Calculated properties

SrTiO3 (perovskite, 4 f.u. cell, 1 Hf in place of Ti), (001) film at -1% biaxial strain, space group P1, pseudocubic axes a ≤ b
functional: PBEsol
remark: not checked against measurements; functionals give different space groups; for one orientation of the dopants; the cell is polar, so this may be a frozen ferroelectric's response; omits the quantum motion that keeps real SrTiO3 non-polar; includes local shifts around the defects
ionic polarization from formal charges: 10.6 μC/cm²

reaction H2* + F* → HF* + H* on Si-terminated TaSi2(10-12)
functional: rev-vdW-DF2
remark: not checked against measurements
reaction energy (each species adsorbed separately): 0.68 eV

aqueous Si(OSiH3)(OH)F-OSiH3 + HF2⁻ reaction (Si–O cleavage, SiO2 cluster model), 3 further explicit waters, etchant at 1 mol/L, associative path
functional: B3LYP-D4/C-PCM
remark: this method missed its lab check
Gibbs energy rise at 25 °C (between the two points that set ωB97M-V's barrier): 53.2 kJ/mol

Ag(100) surface carrying 9.0 adsorbed bromine atoms per nm², with no termination before adsorption, removal of one surface atom as AgBr(g), 1.33 nm² cell
functional: RPBE//r2SCAN+rVV10
remark: not checked against measurements; a rebuilt layer, which a real surface needn't reach; an upper bound
removal energy (at the easiest site found, with any ligands taken from the surface): 1.29 eV

molybdenite (MoS2) (space group #194), substitutional zinc on the molybdenum site
functional: r2SCAN+rVV10 with HSE06 band edges
transition level above valence band (0/-1): 0.38 eV
transition level below conduction band (0/-1): 1.10 eV
transition level above valence band (-1/-2): 1.05 eV
transition level below conduction band (-1/-2): 0.43 eV

[Cu(C3H3NS)(H2O)5]²⁺ in aqueous solution, octahedral, doublet, ligand bound by 1 ring N; ligand, in any protonation state: thiazole
functional: B3LYP-D4/C-PCM with no outer waters
O-H bond length of the most positive H: 0.972 Å
zero-point energy: 469.5 kJ/mol
coordination number of Cu: 6

gaseous ZrI3⁻, triplet, anion of: zirconium triiodide
functional: ωB97M-V//ωB97X-D3(BJ)
remark: the singlet is spin-contaminated, so the true gap may differ much; a ground state's spin is unsure
electronic energy of the singlet relative to the triplet: 0.14 eV

single H adatom on a freestanding 1T-PtS2 monolayer
functional: r2SCAN+rVV10
remark: such values missed their lab check
transition level above valence band (+1/0): 0.95 eV
transition level below conduction band (+1/0): 1.11 eV
transition level relative to the vacuum level (+1/0): -5.73 eV
transition level above valence band (0/-1): 1.80 eV
transition level below conduction band (0/-1): 0.26 eV
transition level relative to the vacuum level (0/-1): -4.88 eV

an adlayer of NO on Si-terminated C49-TiSi2(021) (axes a < c < b), 1.36 nm² cell
functional: RPBE//rev-vdW-DF2
remark: not checked against measurements; the surface itself rearranges; at best metastable in rev-vdW-DF2
mean adsorption energy per adsorbate (negative if bound) (0.7 per nm²): -1.73 eV
mean adsorption energy per adsorbate (negative if bound) (7.4 per nm²): -1.61 eV
mean adsorption energy per adsorbate (negative if bound) (8.8 per nm²): -1.46 eV

single gas-phase pair of neutral H and Kr atoms, lowest electronic state found
functional: scalar-relativistic r2SCAN
highest occupied orbital energy (0.05 Å apart): -2.46 eV
highest occupied orbital energy (0.07 Å apart): -2.46 eV
highest occupied orbital energy (0.1 Å apart): -2.46 eV
highest occupied orbital energy (0.125 Å apart): -2.46 eV
highest occupied orbital energy (0.15 Å apart): -2.46 eV
highest occupied orbital energy (0.2 Å apart): -2.46 eV

clean CoSi2(111) surface with Si–Co–Si trilayer termination, Si atom (bonded to H and 3 N) of intact adsorbed SiH(NMe2)3, coverage 0.91 per nm²
functional: r2SCAN on r2SCAN+rVV10 geometries
remark: at best metastable, as a reacted form is lower
Bader charge of Si (ground state): 2.92 e

amorphous In-Ga-Zn-O (In:Ga:Zn = 1:1:2), O atom (neighbours Ga at 1.88 Å (which has 4 O), In at 2.06 Å (5 O), In at 2.19 Å (6 O)), defect-free, quenched sample 2
functional: HSE06 ΔSCF on r2SCAN geometries
remark: not checked against measurements; a learned potential made the glass
core-level O 1s binding-energy shift (relative to its element's mean in the defect-free film): 0.17 eV

Ru(0001), with a quarter layer of O in hcp hollows (2×2), F atom (in FN; bonded to N) of reacted NF3 (split into FN (on Ru) and 2 × F (on Ru)), coverage 0.99 per nm²
functional: r2SCAN ΔSCF on r2SCAN+rVV10 geometries
remark: not checked against measurements; other products may be lower
core-level F 1s binding-energy shift (relative to F bonded to N in gaseous NF3, after adding the adsorbate-free surface's work function): -5.44 eV
initial-state part of the F 1s shift (relative to F bonded to N in gaseous NF3, after adding the adsorbate-free surface's work function): -1.14 eV
final-state (screening) part of the F 1s shift (relative to F bonded to N in gaseous NF3, after adding the adsorbate-free surface's work function): -4.30 eV

O in place of N in the a-HfO2 stack between TaN(001) electrodes, with an added 4.8 O/nm², 0.9 Å from the electrode's outer plane at interface 1, at a site bonded to 1 Hf + 5 Ta, 8.0×10¹³ per cm²
functional: r²SCAN
remark: one site in one model; only its sign was checked against measurements
shift of the electron barrier (positive if the effective work function rises): -0.02 eV

O-site N in amorphous In-Zn mixed oxide ([In]:[Zn] = 2:1), at an O site originally bonded to In at 2.05 Å, In at 2.11 Å, In at 2.13 Å
functional: HSE06 (relaxed in HSE06)
remark: a learned potential made the glass; not checked against measurements, and a related check on crystals missed; one site in one model
effective correlation energy U: 0.32 eV

isolated slab with 6 metal-atom layers built from bulk P21/c ZrO2 in the (100) orientation, at +1.5% biaxial strain, bare
functional: r2SCAN+rVV10
remark: not checked against measurements
effective coordination number in cation layer 1 (counted from the surface, mean of both faces): 5.1
effective coordination number in cation layer 2 (counted from the surface, mean of both faces): 6.6
effective coordination number in cation layer 3 (counted from the surface, mean of both faces): 6.7